CdMg3Te4 (#215), Re incorporated on the Cd sublattice, alloy with an ordered atomic arrangement / HSE06 hybrid DFT / r_min(Re–Te), charge state q = 0 2.77 Å / Re off-site displacement, q = 0 0.00 Å